Calculated properties

With r2SCAN meta-GGA, we obtain for an In atom (with a share of the trapped electrons; neighbours O at 2.16, 2.19 and 2.25 Å; nearest metal In at 3.01 Å; 1.9 Å from the defect) at an O vacancy (charge 0; the missing O was bonded to 3 In; nearest metals In at 1.9 Å, In at 2.5 Å, In at 2.5 Å, In at 3.1 Å and In at 3.3 Å) in a-InZnO (In:Zn = 5:1) (remark: such values missed their lab check, which had only other elements; a learned potential made the glass; it may ionize in a larger cell) a ¹¹⁵In C_Q of -213 MHz and an EFG asymmetry parameter η of 0.55.

Calculations on the band of the O-H stretch of OH bonded to Hf (3 modes per cell) at the reacting site before the step O-H* + HfI4 → O-HfI3* + HI on hydroxylated monoclinic HfO2(-111), with 2.3 terminal OH and 2.3 bridging OH per nm² (1.3 nm² cell) with r2SCAN+rVV10 (remark: such values missed their lab check in r2SCAN+rVV10) yield an intensity-weighted mean harmonic frequency of 3811 cm⁻¹, an anharmonic wavenumber estimated from a Morse potential of 3626 cm⁻¹ and a harmonic wavenumber with deuterium substituted for hydrogen of 2774 cm⁻¹.

Calculations on a pair of neutral K and As atoms in vacuum (energies in the center-of-mass system, collision at zero impact parameter, lowest state found) with scalar-relativistic ωB97M-V (remark: not checked against measurements) yield a distance of closest approach at 1000 eV of 0.527 Å and a distance of closest approach at 3000 eV of 0.3558 Å.

With ωB97M-V//ωB97X-D3(BJ), we obtain for gaseous HfCp2Me (name: bis(cyclopentadienyl)(methyl)hafnium) (remark: not checked against measurements) a vertical IP of 5.59 eV and an adiabatic ionization energy of 5.55 eV.

Calculations on gaseous AlCl2(OSiMe3) (name: dichloro(trimethylsiloxo)aluminium) with binary-encounter-Bethe (BEB) theory on Hartree-Fock orbitals with an ωB97M-V threshold (remark: not checked against measurements) yield a total cross section for ionization by electron impact at 100 eV of 20.5 Å², a total cross section for ionization by electron impact at 200 eV of 16.1 Å², a total cross section for ionization by electron impact at 500 eV of 9.34 Å² and a total cross section for ionization by electron impact at 1000 eV of 5.63 Å².

With harmonic transition-state theory on RPBE//rev-vdW-DF2, we obtain for the decomposition of chemisorbed or physisorbed SiH3Cl to surface-bound SiH3 and Cl on Si/Ti-terminated Ti5Si3(0001) (remark: its magnetic state may differ from rev-vdW-DF2's; the program warned about an electronic state; an earlier saddle may be higher; it probably has a faster way to split; no saddle, and the path may rise further) a log10 of the forward rate constant in s⁻¹ at 200 °C of 12.6, a log10 of the forward rate constant in s⁻¹ at 300 °C of 12.7, a log10 of the forward rate constant in s⁻¹ at 400 °C of 12.7, a log10 of the reverse reaction rate per site in s⁻¹ at unit coverages and 300 °C of 1.3 and a log10 γ at 300 °C, γ = reaction probability per gas-surface collision of 0.0.

Calculations on S on W's site in free-standing monolayer WS2 (2H) under 2% biaxial compression with r2SCAN+rVV10 yield a stable charge state at midgap Fermi level of 0.00 e.

With transition-state theory on r2SCAN+rVV10, we obtain for the reaction [O]* + Mo(CO)6 → [O]Mo(CO)5* + CO at a full inhibitor layer of butanoic acid (bound by nPrCOOH → C4H7O* + O* + ½ H2; 3.9 per nm²) on bare Mo(110) (1.54 nm² cell, gas at 10 Pa) (remark: not checked against measurements; an unconfirmed saddle; with estimated vibrations) an Arrhenius parameter Ea for the rate constant from the adsorbed state at 250 °C of 1.49 eV, a log10 of the first-order pre-exponential factor for reaction of the adsorbed species in s⁻¹ at 250 °C of 9.0, a log10 of the rate constant from the adsorbed state in s⁻¹ at 250 °C of -5.4, a lg(k_rev/s⁻¹), T = 250 °C of 7.3 and a log10 of the probability of reaction per gas-surface collision at 250 °C of -18.1.

Calculations on an isolated pair of neutral Co and Pd atoms (lowest electronic state found) with scalar-relativistic r2SCAN yield an excitation energy from the lowest to the next electron configuration found at 0.3 Å of 0.19 eV, an excitation energy from the lowest to the next electron configuration found at 0.5 Å of 0.43 eV, an excitation energy from the lowest to the next electron configuration found at 0.6 Å of 0.44 eV, an excitation energy from the lowest to the next electron configuration found at 0.7 Å of 0.42 eV, an excitation energy from the lowest to the next electron configuration found at 0.8 Å of 0.45 eV and an excitation energy from the lowest to the next electron configuration found at 0.9 Å of 0.56 eV.

Calculations on F on O's site next to N on O's site in HfZrO4 in Pc (polar orthorhombic phase, Hf and Zr in alternate (001) planes, charge -2, on the O site with 2 Zr at 2.04 to 2.16 Å and 1 Hf at 2.13 Å and the O site with 2 Hf at 2.12 to 2.24 Å and 2 Zr at 2.15 to 2.26 Å, atom: F with 2 Zr at 2.23 to 2.28 Å, 1 Hf at 2.24 Å, 6 O at 2.49 to 2.83 Å and 1 N at 2.83 Å, part of the defect) with r2SCAN ΔSCF (remark: such values missed their lab check, which had only other elements) yield an initial-state term of ΔEB(F 1s) (reference: F on the O site, defect charge +1) of -0.53 eV.

With HSE06-D3(BJ)//r2SCAN+rVV10, we obtain for the reaction In* + 3 F* + 2 Zn(C2H5)2(g) → In vacancy + InF(C2H5)2(g) + 2 ZnF(C2H5)(g) at a top In atom (originally bonded to 3 O and 3 F) on F-terminated bixbyite In2O3(111) (3.4 F nm⁻²) (1.78 nm² surface cell) (remark: r2SCAN+rVV10 missed its lab check on which materials etch) an overall reaction energy per atom removed of 4.95 eV.

With rev-vdW-DF2, we obtain for CH3C(CH)N* on Al-terminated Al3Ta(110) (remark: this method missed its lab check) a formation energy relative to CH4(g), NH3(g) and H2(g) of 2.51 eV.

Calculations on Si-O bond breaking by OH⁻(aq) in SiO2 modeled as a SiF3-OSi(OH)F2 cluster (3 additional explicit H₂O, etchant at 1 mol L⁻¹, associative reaction path) with LC-ωPBE-D3(BJ)/SMD//B3LYP-D4 (remark: this method missed its lab check) yield a Gibbs energy of the fourth transition state relative to the separated reactants (Si-O breaks and 3 H transfers, 25 °C) of -40.7 kJ/mol and a Gibbs free energy of the product complex relative to the separated reactants at 25 °C of -88.9 kJ mol⁻¹.

Calculations on a Si atom (bonded to O and 3 C) of intact adsorbed SiMe3(OMe) on clean NiAl(110) (areal coverage of 1.08 per square nanometer) with RPBE ΔSCF on r2SCAN+rVV10 geometries (remark: not checked against measurements; the hole is probably overscreened in this small cell) yield a core-level Si 2p3/2 binding-energy shift (relative to Si bonded to O and 3 C in gaseous SiMe3(OMe), after adding the adsorbate-free surface's work function) of 0.13 eV.

Calculations on As on the Si site at the (112)[1-10] symmetric tilt grain boundary in C11b WSi2 (A = 0.82 nm² per solute) with r2SCAN meta-GGA (remark: not checked against measurements) yield a Δ(2γ_int) per solute atom in the Rice-Wang model, solute at its most stable site on either fracture surface (negative = embrittling) of -1.24 eV, a solute-induced change in work of separation, with the solute at its most stable site on either fracture surface of -0.24 J m⁻² and a surface segregation energy from a substitutional site in bulk WSi2, solute at its most stable site on either fracture surface (negative if bound) of -2.04 eV.

With r2SCAN meta-GGA, we obtain for an O atom (neighbours Ga at 1.85 Å (which has 3 O), Ga at 1.90 Å (4 O), In at 2.19 Å (5 O); 3.07 Å from the defect) at an O vacancy (charge +1; the missing O was bonded to 1 In, 1 Ga and 2 Zn; nearest metals Ga at 1.9 Å, Zn at 2.2 Å, Zn at 2.3 Å, In at 2.5 Å and Zn at 3.3 Å) in InGaZnO4 in the amorphous state (remark: not checked against measurements; a learned potential made the glass; it may ionize in a larger cell; this form is never the stable one in HSE06) an isotropic ¹⁷O hyperfine constant a_iso of -68.2 MHz, a smallest-magnitude principal component of the oxygen-17 hyperfine interaction of -60.6 MHz, a ¹⁷O hyperfine principal value (intermediate in magnitude) of -60.7 MHz and a largest-magnitude principal value of the ¹⁷O hyperfine tensor of -83.2 MHz.